formula	space group	case	functional	remark	result
m-HfO2	-	Ti-on-Hf substitution complexed with a Zr-on-Hf substitution, charge -1, spin 1/2, about C1 symmetry, nucleus: O with 1 Ti at 2.03 Å, 1 Zr at 2.03 Å and 1 Hf at 2.09 Å, 2.03 Å from the atom with the most spin	r2SCAN on HSE06 geometries	in a test radical the isotropic part was over 25% off the all-electron value	Fermi contact hyperfine coupling a_iso of ¹⁷O 2.64 MHz; anisotropic ¹⁷O hyperfine coupling constant b (A∥ = a + 2b) -1.61 MHz
α-Al2O3	R-3c	La on Al's site next to a vacancy of O, charge -1, spin 1/2, about C1 symmetry, nucleus: O with 3 Al at 1.79 to 1.90 Å and 1 La at 2.45 Å, 2.45 Å from the atom with the most spin	r2SCAN on HSE06 geometries	in a test radical the isotropic part was over 25% off the all-electron value	Fermi contact hyperfine coupling a_iso of ¹⁷O -35.1 MHz; anisotropic ¹⁷O hyperfine coupling constant b (A∥ = a + 2b) -5.18 MHz
baddeleyite (ZrO2)	-	Cl-on-O substitution complexed with a Sc-on-Zr substitution, charge +1, spin 1/2, on the O site with 3 Zr at a mean 2.09 Å, about C1 symmetry, nucleus: O with 2 Zr at 2.18 to 2.26 Å, 1 Sc at 2.30 Å and 1 Cl at 2.40 Å, with the most spin	PBEsol on HSE06 geometries	this charge is never the stable one	Fermi contact hyperfine coupling a_iso of ¹⁷O -26.7 MHz; anisotropic ¹⁷O hyperfine coupling constant b (A∥ = a + 2b) -91.7 MHz; e²qQ/h for ¹⁷O -9.68 MHz; net unpaired spin inside the atomic Voronoi polyhedron 0.608 electrons